Simulation summary

B₇NP₆ (I4̄m2, tetragonal), (001) in-plane biaxial strain of +3%, no out-of-plane cell relaxation
functional: SevenNet-0 (machine-learned potential)
strain-induced change in total energy: 21.81 meV per atom
average of the two in-plane principal stresses (tension taken as positive): 10.19 GPa

moganite (silicon dioxide) (C2/c, monoclinic), +3% axial strain in the [100] direction
functional: GGA-PBEsol
strain-induced change in total energy: 1.727 meV per atom
uniaxial tensile stress (negative in compression): 1.844 GPa

ZrMnGe (I4/mmm), +0.75% uniaxial strain along [001]
functional: LDA
remark: doubtful
strain-induced change in total energy: 0.487 meV per atom
uniaxial tensile stress (negative in compression): 1.155 GPa

m-zirconium dioxide, +4.5% shear, axes [100] and [010]
functional: vdW-DF2
strain-induced change in total energy: 8.464 meV per atom
shear stress: 4.632 GPa

Ti₆Al₃C₂N (P6₃22, hexagonal), (0001) in-plane biaxial strain of +1.5%
functional: PET-OMat-S (machine-learned potential)
strain-induced change in total energy: 5.958 meV per atom
average of the two in-plane principal stresses (tension taken as positive): 4.535 GPa

AgCdHgBSe₄ (I4̄, tetragonal), +2% axial strain in the [100] direction
functional: GGA-PBEsol
strain-induced change in total energy: 1.039 meV per atom
uniaxial tensile stress (negative in compression): 0.731 GPa

Ti₄GaSn (P6̄m2, hexagonal), (0001) in-plane biaxial strain of +0.5%
functional: PET-MAD-S 1.6 (machine-learned potential)
strain-induced change in total energy: 0.778 meV per atom
average of the two in-plane principal stresses (tension taken as positive): 1.427 GPa

Rb₃TcO₄ (I4̄2m, tetragonal), +1% axial strain in the [100] direction
functional: r²SCAN
strain-induced change in total energy: 0.298 meV per atom
uniaxial tensile stress (negative in compression): 0.496 GPa

ordered Ga₀.₈₇₅Al₀.₁₂₅Te₀.₁₂₅Se₀.₈₇₅ (P3m1, trigonal), +1% axial strain in the [11̄00] direction
functional: MACE-MPA-0+D3(BJ) (machine-learned potential)
strain-induced change in total energy: 0.552 meV per atom
uniaxial tensile stress (negative in compression): 0.702 GPa

ordered Ni₃Si₀.₅Ge₀.₅ (P4/mmm, tetragonal), +2% axial strain along [100] at fixed cross-section
functional: r²SCAN
strain-induced change in total energy: 4.273 meV per atom
uniaxial tensile stress (negative in compression): 6.446 GPa

ordered LaPd₂Ga₀.₅Al₁.₅ (P4̄m2, tetragonal), -3.6% axial strain along [001] at fixed cross-section
functional: PET-OMAD-S (machine-learned potential)
remark: doubtful: it relaxed to a cell whose proportions differ from the given one's by over 8%
strain-induced change in total energy: 9.203 meV per atom
uniaxial tensile stress (negative in compression): -4.506 GPa

CoNi₆Sb (P4/mmm, tetragonal), (110) in-plane biaxial strain of -0.5%
functional: PET-OMat-S (machine-learned potential)
strain-induced change in total energy: 0.517 meV per atom
average of the two in-plane principal stresses (tension taken as positive): -1.407 GPa